DFT results

Crystal	Case	Functional	Remark	Result
substitutional Al at the Σ5(210)[001] symmetric tilt grain boundary in fcc Cu	one Al atom per 0.14 nm² of boundary, pulled along its normal at 0 K with the lateral lattice held, 30-site bicrystal 3.6 Å across at its narrowest with boundaries 12 Å apart, strain counted from the clean bicrystal's length	r2SCAN	not fully relaxed	max. cavity radius r_max (to nearest nucleus, ε = 24%) 2.5 Å; maximum transverse slip between neighbouring atoms at 24% strain 1.5 Å
the (11-22)[1-100] symmetric tilt grain boundary in hcp Ru	pulled along its normal at 0 K with the lateral lattice held, 44-site bicrystal 4.7 Å across at its narrowest with boundaries 13 Å apart, 450 eV cutoff, strain counted from the clean bicrystal's length	r2SCAN	not fully relaxed	max. cavity radius r_max (to nearest nucleus, ε = 21%) 2.5 Å; maximum transverse slip between neighbouring atoms at 21% strain 1.9 Å
K_Au at the Σ7 (321)[-111] STGB in fcc Au	one K atom per 0.32 nm² of boundary, pulled along its normal at 0 K with the lateral lattice held, 44-site bicrystal 5.1 Å across at its narrowest with boundaries 12 Å apart, strain counted from the clean bicrystal's length	r2SCAN	not fully relaxed	max. cavity radius r_max (to nearest nucleus, ε = 24%) 3.2 Å; maximum transverse slip between neighbouring atoms at 24% strain 3.6 Å